Within DD-PBE0 on r2SCAN geometries, Fe interstitial in hydrogenated amorphous silicon nitride (a-SiN:H, 20 at.% H) (q = +1, midgap Fermi level, mean over the most stable site in each supercell) (remark: not checked against measurements; the glass is a bond-switching model; the glass settled further in some cells) is found to have a solution energy relative to an isolated Fe atom of -1.68 eV.
Within HSE06, the indium-zinc pair (In_Ga–Zn_Ga) in monoclinic Ga2O3 (charge 0, spin 1/2, on the Ga site with 4 O at a mean 1.84 Å and the Ga site with 6 O at a mean 2.00 Å, about Cs symmetry, nucleus: Ga with 6 O at 1.92 to 2.08 Å, 2.05 Å from the atom with the most spin, mean of 2 alike) (remark: the isotropic part lacks core polarization) is found to have a smallest-magnitude principal value of the ⁶⁹Ga hyperfine tensor of -49.8 MHz, a gallium-69 hyperfine parameter along the principal axis of second-strongest coupling of -50.6 MHz and a ⁶⁹Ga A-tensor eigenvalue of largest magnitude of -52.1 MHz.
The recoil ejection of HfF from the surface of rearranged form of amorphous HfO2 with F, then modified (O replaced by 2 F: 3.3 per nm²) (HfF given 15.31 eV along the outward surface normal as one unit, bound by 1 Hf-O and 5 Hf-F bonds, Hf 2.21 Å beneath the top atom, 1.19 nm² cell, T = 0 K, one MD run, leaving fragment counted as the kicked atoms and any ligands that stayed on them, without those that detached) was studied in r2SCAN molecular dynamics (remark: may be off, as the trajectory didn't conserve energy well; a learned potential made the glass), where its retarding force on the leaving fragment at 14.71 fs equals 4.85 eV/Å, its retarding force on the leaving fragment at 27.47 fs equals 6.20 eV/Å, its retarding force on the leaving fragment at 46.53 fs equals 6.17 eV/Å, its retarding force on the leaving fragment at 65.2 fs equals 1.69 eV/Å, its retarding force on the leaving fragment at 88.45 fs equals 3.96 eV/Å and its retarding force on the leaving fragment at 114.45 fs equals -0.85 eV/Å.
an unsupported w-AlN(10-10) film (P6_3mc, 6 cation layers) (3×2 cell with bare faces: 1 La substituted for Al, 92 Å² cell, dopant layer = outermost cation layer) was studied in LDA on r2SCAN+rVV10 geometries (remark: not checked against measurements), where its solution energy (taking up rock-salt LaN and giving off wurtzite AlN) equals -1.253 eV per La and its change in vacuum-level offset upon doping (face nearer the dopants minus far face) equals -1.04 eV.